Calculated properties

wurtzite AlN (P6₃mc), V_Al–Si_Al center, charge -2, atom: N with 1 Si at 1.68 Å and 2 Al at 1.83 to 1.84 Å, 1.7 Å from the defect by r²SCAN => ground-state partial charge on nitrogen from Bader analysis -2.31 e, Bader charge difference Δq of N (defective minus pristine crystal) 0.09 e
hydroxylated α-cristobalite SiO₂(101) (single silanols, 4.9 OH/nm²), N atom (in C8H23HfN4; bonded to 2 C and Hf; one of 2 alike) of the adsorbed product of the step O-Hf(NEtMe)3* + Me2NNH2 → O-Hf(NEtMe)2(NHNMe2)* + HNEtMe (earlier: Hf(NEtMe)4 binds at O-H and loses NEtMe as HNEtMe), surface coverage 0.61 nm⁻² by r2SCAN on r2SCAN+rVV10 geometries (remark: the product may have lower forms) => Bader effective charge of nitrogen in the ground state -1.29 e, Bader atomic charge q(N) in the core-hole final state, hole charge counted -1.20 e, Bader electron gain ΔN of the adsorbate in response to core ionization (overestimates the transferred charge) 0.11, initial-state N 1s CLS range over like atoms (max − min) 0.06 eV